First-principles data

Calculations on the ligand transfer F* + SiHCl(CH3)2 → H* + SiFCl(CH3)2, which hands H to a top Zr atom (originally bonded to 6 F) on β-ZrF$_{4}$ (100) facet (1.54 nm² surface cell) with r2SCAN+rVV10 yield a H-Zr separation at the saddle point (bond formed in the reaction) of 1.91 Å, a Si-F separation at the saddle point (bond formed in the reaction) of 1.90 Å, a r(Si-H) at the TS, bond broken of 1.72 Å, a r(F-Zr) at the TS, bond broken of 2.08 Å and a lower bound for the TS imaginary mode (magnitude) of 83 cm-1.